Calculated properties

Task: estimate the r²SCAN result for the (100) surface of Zr2Ta2WC5 [C2/m] (18.4 Å film).
Answer: work function 4.24 eV

Q: What does LDA give for USb2 [P4/nmm]?
A: The density of states within about 0.4 eV of the Fermi level is 2.207 states/eV per atom and the largest spin moment on one atom is 1.664 μB.
As measured, it has an ordered moment of 1.9 μB (ZrSiS type, for U).